compound, theory, stretched Si-C bond length in the TS geometry (bond breaking) [angstrom], modulus of the imaginary harmonic frequency of the transition structure on a rigid slab [cm^-1], net adsorbate charge at the transition state from Bader analysis [e], ZPE correction to the forward barrier [eV]
cyclo[CH(SiCl₃)CHCHCHCH](ad) → C5H5(ad) + SiCl₃(ad) reaction on the Si termination of TiSi(210) (unit cell with b < c < a), rev-vdW-DF2, 2.29, 188, -1.11, -0.05